Computed values

Y₄Se₃S₃ (Pmc2₁, orthorhombic)
functional: PET-OMat-S (machine-learned potential)
bulk modulus B_0: 64 GPa

CdSiN2 (I-42d)
functional: DFT (PBEsol)
bulk modulus B_0: 189 GPa

In7NAs6 (R3m)
functional: SevenNet-l3i5 (machine-learned potential)
bulk modulus B_0: 52 GPa

Rb₆H₄IBr (C2/m, monoclinic)
functional: HSE06 hybrid DFT
bulk modulus B_0: 11 GPa